{"compound": "amorphous InGaZnO₄ generated with a cooling rate of 3 K/ps", "system": "In atom (bonded to 6 O; 3.87 Å from the defect) at an O vacancy holding two H (charge +2; as one H on metal and a hydroxyl; the missing O was bonded to 2 In and 1 Ga; nearest metals Ga at 1.9 Å, In at 2.0 Å, In at 2.3 Å, Ga at 3.3 Å and Zn at 3.6 Å)", "method": "HSE06 on r²SCAN geometries", "remark": "such values missed their lab check, which had only other elements; a learned potential made the glass", "¹¹⁵In quadrupolar coupling constant C_Q [MHz]": 201}